Simulation summary

otherwise Br-saturated Si(001)(2×1), reaction SiHCl3(g) → SiHCl2* + Cl* (dissociative adsorption) at the two atoms of one dimer (bare Si and bare Si), 2.36 nm² supercell
functional: transition-state theory on r2SCAN+rVV10
remark: this method missed its lab check on barriers
log10 of the gas-surface reaction rate in s⁻¹ per free site at a reactant gas pressure of 1 Torr and 400 °C: 2.2
log10 of the gas-surface reaction rate in s⁻¹ per free site at a reactant gas pressure of 1 Torr and 600 °C: 1.9
log10 of the gas-surface reaction rate in s⁻¹ per free site at a reactant gas pressure of 1 Torr and 800 °C: 1.8
log10 of the gas-surface reaction rate in s⁻¹ per free site at a reactant gas pressure of 1 Torr and 1000 °C: 1.8
log10 k_ads→TS (k in s⁻¹) at 400 °C: 9.7
log10 k_ads→TS (k in s⁻¹) at 600 °C: 10.2

OH-terminated SiO2(101) (α-cristobalite, single silanols, 4.9 OH nm⁻²), etch step (*CH2)(*O)2SiF + HF(g) → (*CH2)(*O)SiF2 + *OH (HF breaking the Si-O back bond; CH2 in place of one of the site's O neighbours), cell area 1.63 nm²
functional: transition-state theory on RPBE//r2SCAN+rVV10
remark: r2SCAN+rVV10 missed its lab check on barriers
log₁₀[r(1 Torr, 250 °C)/s⁻¹] for reaction from the gas phase (r per free site): -9.8
log₁₀[r(1 Torr, 600 °C)/s⁻¹] for reaction from the gas phase (r per free site): -4.9
log10 of the elementary-step rate constant in s⁻¹ from the adsorbed state at T = 25 °C: -15.1
log10 of the elementary-step rate constant in s⁻¹ from the adsorbed state at T = 250 °C: -3.2
log10 of the elementary-step rate constant in s⁻¹ from the adsorbed state at T = 600 °C: 3.1